DFT results

We ran DFT-r2SCAN on Pr<sub>2</sub>PtO<sub>4</sub> (Cmce, #64) (remark: 4f moments left out) and found that its net magnetic moment is 0.00 μB/atom. When the (11-2) surface of Zr13Zn2 (P-1) is calculated with DFT-r2SCAN, the surface energy is 1.69 J/m2. When K<sub>3</sub>Ge(OH)S<sub>3</sub>·H<sub>2</sub>O (P-1, #2) is calculated with derived from HSE06, and from the study of self-trapping (r²SCAN+rVV10, with the carrier's self-interaction removed), with any spin-orbit correction, the computed band gap, with any spin-orbit shift, less the depth of the self-trapped hole's level is 2.70 eV. When the (114) surface of TbPd5Ga2 (I4/mmm) is calculated with DFT-r2SCAN, the adsorption energy of C by r2SCAN is 2.771 eV, the adsorption energy of CH3 by r2SCAN is 0.46 eV and the adsorption energy of C less that of CH3 by r2SCAN is 2.31 eV.